DFT results

hydroxylated wurtzite ZnO(0001) (5.6 bridging OH/nm²), surface Zn atom (bonded to 3 O, and to O of the adsorbate; 1.5 Å below the adsorbate-free surface's top heavy atom) beside the adsorbed product of the step O-Sn(iPr)(NMe2)2* + H2O → O-Sn(iPr)(NMe2)(OH)* + HNMe2 (earlier: Sn(iPr)(NMe2)3 binds at O-H and loses NMe2 as HNMe2), adsorption density 0.92 nm⁻² | HSE06 ΔSCF on r²SCAN+rVV10 geometries (remark: its lab check passed, but had no case like this; the slab has an unscreened polarization field; the slab's own field lowers the top's lines by roughly 0.2 eV against the substrate's; its calibration, in a metal, may not carry over; the product may have lower forms) | E_B(Zn 2p3/2) (adsorbate-free surface E_vac = 0, calibrated to one experimental line) 1024.00 eV